crystal & symmetry & method & remark & energy of mixing from GaSb and GaAs in the F-43m structure [meV/atom] \\
\hline
ordered GaSb$_{0.25}$As$_{0.75}$ & P-43m, #215 & DFT (LDA) & doubtful: it includes the strain energy of another functional's geometry & 23.01 \\
CuAu-I-type GaSb$_{0.5}$As$_{0.5}$ & - & DFT-PBEsol & - & 28.00 \\
ordered GaSb$_{0.75}$As$_{0.25}$ & P-43m, #215 & SCAN & doubtful: it includes the strain energy of another functional's geometry & 22.66 \\